Simulation summary

[RPBE//r2SCAN+rVV10] clean (110) facet of W, reaction BuPO3H2 → O2P(OH)Bu* + H* (by O-H scission; BuPO3H2 = butylphosphonic acid), surface cell area 1.13 nm² (remark: r2SCAN+rVV10 missed its lab check on barriers): activation barrier from the adsorbed state = 0.30 eV, E_TS − E(separated reactants) = -0.20 eV
[PBE0-D3(BJ)//ωB97X-D3(BJ)] the gas-phase dissociation ZnCl(iPr-amd) → Zn(iPr-amd) + Cl, iPr-amd: N,N'-diisopropylacetamidinato (remark: not checked against measurements): BDE(0 K) = 4.66 eV
[DFT (PBEsol)] polar o-phase ZrO2 with Ce on 6.25% of cation sites, the dopants occupying neighbouring cation planes one after another, perpendicular to the Pca2_1 c axis, no external stress, supercell composition Zr30Ce2O64: a-axis lattice parameter = 5.274 angstrom, b-axis lattice parameter = 5.079 angstrom, c-axis lattice constant = 5.097 angstrom
[ωB97X-D3(BJ)] gaseous mmp, name: 1-methoxy-2-methyl-2-propoxyl radical: lowest integrated Hirshfeld spin density on a single CH3 group = 0.00, highest Hirshfeld spin density on any one CH3 group = 0.07, minimum Hirshfeld spin population on any O atom = 0.02, maximum Hirshfeld spin population on a single O atom = 0.78, Hirshfeld spin density on the CH2 group = 0.06, Hirshfeld spin on the C not bound to H = 0.04
[HSE06 on r2SCAN geometries] amorphous InGaZnO4 of low density (5.24 g/cm³), O atom (bonded to 2 Ga and 1 Zn; 3.34 Å from the defect) at an O vacancy (charge 0; the missing O was bonded to 1 In and 2 Zn; nearest metals In at 1.7 Å, Zn at 1.7 Å, Zn at 2.9 Å, Ga at 3.1 Å and Ga at 3.3 Å) (remark: such values missed their lab check; a learned potential made the glass): oxygen-17 quadrupolar coupling C_Q = -4.27 MHz
[LAK] WAlB MAB phase (remark: not checked against measurements): ballistic-limit conductance per cross-sectional area, current crossing the (001) plane = 0.309 ×10¹⁵ S/m², ballistic-limit conductance per cross-sectional area, current crossing the (100) plane = 0.432 ×10¹⁵ S/m², ballistic-limit conductance per cross-sectional area, current crossing the (010) plane = 0.192 ×10¹⁵ S/m², ballistic-limit conductance per cross-sectional area, current crossing the (110) plane = 0.423 ×10¹⁵ S/m², ballistic-limit conductance per cross-sectional area, current crossing the (101) plane = 0.373 ×10¹⁵ S/m², ballistic-limit conductance per cross-sectional area, current crossing the (011) plane = 0.304 ×10¹⁵ S/m²
[RPBE//r2SCAN+rVV10] fluorinated α-Al2O3 (0001) surface with an F coverage of 15.3 nm⁻², reaction Al* + 3 F* + 2 Hacac(g) → Al vacancy + AlF(acac)2(g) + 2 HF(g) at a top Al atom (originally bonded to 3 O and 3 F), 1.37 nm² supercell (remark: r2SCAN+rVV10 missed its lab check on which materials etch): ΔE_overall per atom removed = 1.93 eV
[PBEsol on rescaled r2SCAN geometries] Ru in P63/mmc, isolated [2-1-10] nanowire with a diameter of 0.62 nm, made, 6 atoms per unit cell, T = 300 K, transport along the wire axis (remark: not checked against measurements; functionals differ widely on its moments): ballistic conductance = 5.22 G₀, Sharvin conductance per unit area = 1.36 ×10¹⁵ S/m², ratio of ballistic conductance per cross-sectional area to that of the bulk = 0.927, (σ/τ)/(σ/τ)_bulk at equal constant τ = 0.368, ratio of majority-spin to total ballistic conductance = 40 %
[scalar-relativistic CCSD(T)] isolated neutral In–Au diatomic system, lowest electronic state found, relative to the separated-atom limit (remark: not checked against measurements): potential energy of interaction with the atoms 1.5 Å apart = 36.15 eV, potential energy of interaction with the atoms 1.6 Å apart = 22.22 eV, potential energy of interaction with the atoms 1.8 Å apart = 7.113 eV, potential energy of interaction with the atoms 2 Å apart = 0.677 eV, potential energy of interaction with the atoms 2.2 Å apart = -1.945 eV, potential energy of interaction with the atoms 2.4 Å apart = -2.880 eV
[r2SCAN with HSE06 band edges + a polaron self-interaction correction] ScAl7N8 (scandium aluminum nitride) in Cm, beryllium substitutional on aluminum (BeAl), ordered compound, not a random alloy, Wyckoff site 2a, 4 × N at d_avg = 1.91 Å (remark: this method missed its lab check on levels): ZPL energy for electron capture by the 0 charge state = 3.73 eV, E_rel (e⁻ capture at q = 0) = 0.77 eV, average phonon energy ⟨ħω⟩ for electron trapping at a defect of charge 0 = 71 meV, lower bound on the electron–phonon coupling strength (Huang–Rhys S) for electron capture at defect charge 0 = 10.7, classical nonradiative multiphonon (NMP) barrier for electron capture in charge state 0 = 2.88 eV, emission FWHM at 300 K for electron capture in charge state 0 = 0.59 eV
[PBE0-D3(BJ)//ωB97X-D3(BJ)] dissociative electron ionisation of an isolated IrClBr molecule into IrCl⁺, atomic bromine and 2 outgoing electrons (remark: not checked against measurements; includes a large, rough spin-orbit shift): reaction threshold energy from thermochemistry at 0 K = 12.49 eV
[harmonic transition-state theory on RPBE//rev-vdW-DF2] dissociation of adsorbed NiCl into adsorbed Ni and adsorbed Cl on Al/Ni-terminated NiAl(110): log10 of the forward rate constant in s⁻¹ at 200 °C = 7.4, log10 of the forward rate constant in s⁻¹ at 300 °C = 8.3, log10 of the forward rate constant in s⁻¹ at 400 °C = 9.0, log10 of the reverse reaction rate per site in s⁻¹ at unit coverages and 300 °C = 12.7
[PBE0-D3(BJ)/SMD//B3LYP-D4] cleavage of the Ge–F bond in Ge(OH)3-F by aqueous HCl, 3 additional explicit water molecules, 1 M preassociated etchant, associative pathway (remark: this method missed its lab check): activation free energy at 25 °C (largest rise from the reactants or any earlier minimum) = 30.1 kJ mol⁻¹, log₁₀(k_TST/s⁻¹) per bond (25 °C, [preassociated etchant] = 1 M) = 7.5
[r2SCAN+rVV10] methyl-functionalized amorphous SiO2 (model of SiOCH) with 2.8 Si-CH3/nm² and 1.4 OH/nm², reaction Ru(chd)(CO)3 → Ru(chd)(CO)2* + CO (Ru(chd)(CO)3 = tricarbonyl(1,3-cyclohexadiene)ruthenium) at a full inhibitor layer of acetic acid (bound by AcOH + OH* → C2H3O2* + H2O; 0.7 per nm²), surface cell area 1.45 nm² (remark: not checked against measurements; one patch of a glass that a learned potential made; the slab may have a lower form): reaction energy with the products still adsorbed, referenced to the separated reactants = 0.74 eV, overall energy change of reaction from isolated reactants to isolated products = 0.97 eV
[RPBE on rescaled r2SCAN geometries] TiSi2 (titanium silicide) in Fddd, self-supporting film (orientation (001), thickness 0.64 nm), slab of 3 atomic planes plus an ordered array of 5.1 nitrogen adatoms per nm² on the upper face, indexed with a shortest and c longest (remark: this method missed its lab check on elements' work functions): work function Φ averaged over both faces = 3.92 eV
[binary-encounter-Bethe (BEB) theory on Hartree-Fock orbitals with an ωB97M-V threshold] gaseous GeCl3(NHMe), name: trichloro(methylamino)germane (remark: not checked against measurements): maximum total electron ionization cross section σ_max = 16.4 Å², energy of the electron-impact ionisation cross-section maximum = 74 eV
[ωB97X-D3(BJ)] the gas-phase ligand exchange InF3 + AlH3 → InHF2 + AlH2F: r_In–H (new bond in product 1) = 1.68 angstrom, Mayer bond order of the new In-H bond in the first product = 0.96, Hirshfeld charge of In in the first product = 0.80 e, interatomic distance R(Al-F) of the newly created bond in the second product = 1.66 angstrom, MBO(Al–F) for the new bond in the second product = 1.08, Hirshfeld charge on Al in the second product = 0.61 e
[r2SCAN meta-GGA] ferroelectric orthorhombic HfO2, silicon substitutional on oxygen (SiO), site 4a, local environment Hf: 3, O: 1, mean bond length at the site 2.21 Å: no. of unpaired electrons for defect charge +6 = 0.0, no. of unpaired electrons for defect charge +2 = 0.0, no. of unpaired electrons for defect charge +1 = 1, no. of unpaired electrons for defect charge 0 = 0.0, no. of unpaired electrons for defect charge -2 = 0.0, local magnetic moment on the Si atom in charge state +1, within its PAW sphere = 0.11 μB
[HSE06-D3(BJ)//r2SCAN+rVV10] otherwise Cl-covered Si(001)-2×1, reaction SiH2I2(g) → SiH2I* + I* (dissociative adsorption) at the two atoms of one dimer (bare Si and bare Si), 2.36 nm² cell (remark: r2SCAN+rVV10 missed its lab check on barriers): activation energy from the adsorbed state = 0.04 eV, saddle-point energy relative to the separated reactants = -1.20 eV, reverse barrier = 1.61 eV
[PBEsol ΔSCF on r2SCAN geometries] rutile SnO2 in P42/mnm, nitrogen–hydrogen defect pair (N_O–H_i), charge 0, atom: O with 3 Sn at 2.04 to 2.08 Å, 2.7 Å from the defect (remark: such values missed their lab check): O 1s core-level binding energy shift from the defect-free crystal = -0.15 eV
[CCSD(T)//ωB97X-D3(BJ)] reaction Ir(CO)(PH3)(g) → Ir(CO)(g) + PH3(g) (remark: not checked against measurements): BDE(0 K) = 1.77 eV
[r2SCAN+rVV10] otherwise H-terminated diamond (111) surface, reaction C2H2(g) → C2H2* (addition to dangling bonds; one C atom bonds to each site) at two neighbouring top atoms (bare C and bare C), 0.88 nm² supercell (remark: this method missed its lab check on barriers; a spin crossing wasn't calculated; its electronic state is in doubt): activation energy from the adsorbed state = 0.04 eV, reverse barrier = 4.15 eV, overall reaction barrier, maximum energy rise from any state to a subsequent state = 0.04 eV
[rev-vdW-DF2] SiH2N(CH3)2* → N(CH3)2* + SiH2* step on Si-terminated RhSi(011), MnP prototype, with b < a < c (remark: this method missed its lab check; the top lies below the separated reactants or products): forward activation barrier from the adsorbed reactant = 0.58 eV
[r2SCAN+rVV10] t-Hf0.25Zr0.75O2:Sr (P42/nmc) with 3.12% Sr on the cation sublattice and 1.56% charge-compensating V_O on the O sublattice, stress-free, Zr24Hf7SrO63 SQS supercell, one configuration (remark: the tetragonal cell is distorted, and is tetragonal only on average): density ρ = 6.989 g/cm³, effective polar phonon wavenumber = 234 cm⁻¹
[ωB97M-V//ωB97X-D3(BJ)] gas-phase dissociative electron attachment e⁻ + RuCp(SiH3)(CO)2 → RuCp(SiH3)(CO)⁻ (rearranged) + CO (remark: not checked against measurements): reaction threshold energy from thermochemistry at 0 K = 0.51 eV
[HSE06 hybrid DFT] a Si vacancy near the interface of Si3N4 on Si(001), 9.3 Å into the Si from interface 2, at a site bonded to 4 Si (remark: one site in one model; a nearby site is lower; a lower state of another sort isn't counted; the defect moves or rebonds away from this site; this method missed its lab check): 0/-1 CTL with respect to the VBM of Si = 0.70 eV, trap level depth E_c − E_t for the 0/-1 transition, relative to E_c of silicon = 0.43 eV, Fermi level above the amorphous Si3N4 VBM at which charge states 0 and -1 have equal formation energy = 2.06 eV, separation between the amorphous Si3N4 conduction-band edge and the 0/-1 trap level, E_C − E_t = 2.38 eV, -1/-2 CTL with respect to the VBM of Si = 0.92 eV, trap level depth E_c − E_t for the -1/-2 transition, relative to E_c of silicon = 0.20 eV
[scalar-relativistic Hartree-Fock] an isolated pair of neutral F and S atoms, lowest electronic state found, head-on collision, by centre-of-mass energy (remark: not checked against measurements): classical turning point at 1 eV = 1.286 angstrom, classical turning point at 3 eV = 1.220 angstrom, classical turning point at 10 eV = 1.095 angstrom, classical turning point at 30 eV = 0.941 angstrom, classical turning point at 100 eV = 0.749 angstrom, classical turning point at 300 eV = 0.556 angstrom
[optB88-vdW//rev-vdW-DF2] *SiBr2Cl2 → *SiBr2Cl + *Cl on t-MoSi2(112) (tetragonal phase, Si-terminated) (remark: the same calculation in rev-vdW-DF2 missed its lab check): forward activation barrier from the adsorbed reactant = 0.68 eV, transition-state energy relative to the gas-phase reactant = 0.08 eV
[DFT (PBEsol)] interstitial C at the coincidence interface of tetragonal WSi2(110) with N-terminated TiN(111), one solute atom per 0.71 nm², matched at 4:9 surface cells, rotated by 0.2°, TiN strained by 1.2% and 0.4% (remark: the same calculation in r2SCAN missed its lab check; an idealized interface, with no sites tried inside the TiN): Δ(2γ_int) per solute atom in the Rice-Wang model, solute on the WSi2 fracture surface (negative = embrittling) = -0.40 eV
[r2SCAN meta-GGA] monoclinic (P21/c) ZrO2 with Mg on 3.12% of the cation sites and compensating vacancies on 1.56% of the O sites, clamped to the polar phase's (001) plane at 0% biaxial strain, in its own lowest orientation, one quasi-random Zr31MgO63 cell (remark: not checked against measurements): energy referenced to the polar Pca21 film = -41.3 meV per formula unit
[LAK on r2SCAN geometries] non-crystalline In-Zn oxide of metal composition In:Zn = 1:5, O atom (neighbours Zn at 1.90 Å (which has 3 O), Zn at 1.92 Å (4 O), Zn at 2.01 Å (4 O), Zn at 2.04 Å (4 O); 2.4 Å from the defect) at an O vacancy (charge +2; the missing O was bonded to 4 Zn; nearest metals Zn at 1.9 Å, Zn at 2.3 Å, Zn at 2.3 Å, Zn at 2.6 Å and Zn at 3.1 Å) (remark: such values missed their lab check; a learned potential made the glass): oxygen-17 quadrupolar coupling C_Q = -1.96 MHz, electric field gradient asymmetry parameter = 0.67
[DD-RSH-CAM] bixbyite Y2O3, interstitial argon atom (Ar_i) (remark: this charge state isn't settled): r_min(Ar–O), charge state q = 0 = 2.57 angstrom, r_min(Ar–O), charge state q = -1 = 2.53 angstrom, r_min(Ar–O), charge state q = -2 = 2.52 angstrom